AsTe$_{3}$(10$\bar{1}$4) (No. 166) by r2SCAN+rVV10 → vacuum work function 4.65 eV
Mo$_{3}$Mn$_{3}$B$_{4}$ (No. 38) by phonons alone in PBEsol, with the spins held in order, at 300 K → phonon-limited electron mean free path at room temperature 5.4 nm, phonon contribution to the electrical resistivity at room temperature 53.23 micro-ohm cm
lead-tin yellow type I (Pb$_{2}$SnO$_{4}$) (No. 135) by hybrid DFT (HSE06) → theoretical minimum direct energy gap 3.31 eV, theoretical E$_{gap}$ with SO coupling 3.09 eV
pyrite-type MgSe$_{2}$, temperature: 300 by DFT (PBEsol) → κ$_{L}$ along the c axis at room temperature from the phonon BTE with PBEsol 5.61 W/m-K